First-principles data

At the sX-LDA level, N substituting for S in 1T-NbS2 (P-3m1) (1 in 18) shows a density of states within about 0.4 eV of the Fermi level of 0.337 states/eV per atom.
At the DFT-PBEsol level, a sheet of Sn3S2Se4 shows a lattice constant a of 3.750 Å, a lattice constant b of 9.898 Å, a mean distance to the nearest neighbour of 2.627 Å, a height between the outermost atoms of 3.265 Å and a mean distance from Sn to its 6 nearest neighbours of 2.661 Å.